m-ZrO₂, Ca substituting for Zr neighboring Cl substituting for O, charge 0, spin 1/2, on the O site with 3 Zr at a mean 2.09 Å, about C1 symmetry, nucleus: Zr with 7 O at 2.06 to 2.24 Å, 2.22 Å from the atom with the most spin; DD-PBE0 on HSE06 geometries (remark: this charge is never the stable one); CQ(⁹¹Zr): -27.7 MHz; N↑ − N↓ in the atom's Voronoi cell: -0.009 electrons